Calculated properties

diamond cubic Si [Fd-3m], C on Si's site next to interstitial C, charge 0, D2d symmetry, local vibrational mode: the 3rd highest of 3 | r2SCAN (remark: the ground state's spin is unsure) | angle of the motion from a ⟨100⟩ direction (for one of the defect's two C) 1 degrees
zincblende GaP, P_i, charge +1, Cs symmetry, local vibrational mode: the 2nd highest of 6 found about its light atoms, mainly a stretch of Ga-P | r2SCAN (remark: further local modes may be missing) | angle of the motion from a ⟨100⟩ direction (for the defect's P) 1 degrees